First-principles data

r2SCAN meta-GGA gives the (111) surface of La3InB in Pm-3m (ending in half a plane of B over La3In) an E_surf of 0.95 J/m^2.

r2SCAN meta-GGA gives a (2 2 1)-oriented surface of cubic silver(I) oxide in Pn-3m (half a plane of Ag termination above O) an E_surf of 0.67 J/m^2.

r2SCAN meta-GGA predicts that a (0001)-oriented surface of Al2FeZr6 in P-62m (half a plane of Zr3Fe termination above Zr3Al2) has an E_surf of 1.90 J/m^2.

r2SCAN meta-GGA gives a (1 0 0)-oriented surface of CuNi3 in P4/mmm (half a plane of NiCu termination above 2 Ni) an E_surf of 2.39 J/m^2.

r2SCAN+rVV10 predicts that a (1 0 0)-oriented surface of Ba3InP3 in Pnma (P termination above Ba) has an E_surf of 0.47 J/m^2.

r2SCAN+rVV10 gives a (1 1 1)-oriented surface of MgSe4Tm2 spinel (half a plane of Tm termination above Mg) an E_surf of 0.89 J/m^2.

r2SCAN+rVV10 predicts that the (001) surface of C12H14O16Zn3 in P-1 (ending in HO over O) has an E_surf of 0.45 J/m^2.

r2SCAN+rVV10 predicts that the (100) surface of K3Os(SO2)(CN)4·H2O in P-1 (ending in half a plane of K over H) has an E_surf of 0.34 J/m^2.

r2SCAN meta-GGA predicts that a (1 0 0)-oriented surface of β-magnesium sulphate (half a plane of Mg termination above 3 O) has an E_surf of 1.02 J/m^2.

r2SCAN+rVV10 gives a (0 0 1)-oriented surface of Cd2SSe in I-42d (half a plane of Cd termination above SeS) an E_surf of 0.65 J/m^2.

r2SCAN meta-GGA gives a (1 0 0)-oriented surface of orthorhombic platinum silicide in Pnma (Si termination above 2 Pt) an E_surf of 1.60 J/m^2.

r2SCAN meta-GGA predicts that a (1 0 -2)-oriented surface of CaGeO5Zr in P-1 (O termination above O and O) has an E_surf of 1.02 J/m^2.

r2SCAN meta-GGA predicts that the (110) surface of In2Cr3O8 in C2/m (ending in O over O and In) has an E_surf of 1.25 J/m^2.

r2SCAN+rVV10 predicts that a (0 0 1)-oriented surface of AgGaMg2Te4 in I-42m (half a plane of Mg termination above 2 Te) has an E_surf of 0.53 J/m^2.

r2SCAN meta-GGA predicts that the (10-1) surface of Mg5ZnO6 in C2/m (ending in Mg5ZnO6 over Mg5ZnO6) has an E_surf of 1.04 J/m^2.

r2SCAN meta-GGA predicts that a (4 0 -3)-oriented surface of Ba8Mg2Sr in C2/m (Ba2Mg termination above 2 Ba) has an E_surf of 0.33 J/m^2.

r2SCAN meta-GGA gives a (1 0 0)-oriented surface of xenotime ytterbium orthophosphate (O termination above YbPO2) an E_surf of 0.76 J/m^2.

r2SCAN+U gives a (1 2 -1)-oriented surface of Ca2MnO6V in P21/m (half a plane of O termination above half a plane of O and O) an E_surf of 0.88 J/m^2.

r2SCAN meta-GGA predicts that a (10-11)-oriented surface of CGaHf2 in P63/mmc (half a plane of C termination above Ga) has an E_surf of 2.14 J/m^2.

r2SCAN+rVV10 gives the (110) surface of La2InBi5 in Cmmm (ending in half a plane of Bi over La) an E_surf of 0.67 J/m^2.

r2SCAN meta-GGA gives a (01-12)-oriented surface of rhombohedral trinickel disulfide (half a plane of S termination above Ni) an E_surf of 1.08 J/m^2.

r2SCAN meta-GGA gives a (0 1 0)-oriented surface of monoclinic C5Nb6 (half a plane of Nb2C termination above 2 C) an E_surf of 2.66 J/m^2.

r2SCAN+rVV10 gives the (110) surface of rock-salt HgTe in Fm-3m (ending in half a plane of HgTe over HgTe) an E_surf of 0.53 J/m^2.

r2SCAN meta-GGA gives a (10-11)-oriented surface of Co3Ge2 in R-3m (CoGe termination above Ge) an E_surf of 1.40 J/m^2.